Simulation summary

Crystal	Space group	Method	ΔEf [eV per atom]
Cs3Ag2I	P4/mmm	rev-vdW-DF2	-0.6